Computed values

| crystal | symmetry | case | functional | remark | ΔE_f [eV atom⁻¹] |
|---|---|---|---|---|---|
| Mo2SSe2Te | P3m1 | - | vdW-DF-C09 | - | -0.63 |
| HfVTiN3 (hafnium vanadium titanium nitride) | P-3m1 | P-3m1 order with 0% unlike pairs | PBE | doubtful: it includes the strain energy of another functional's geometry | -1.45 |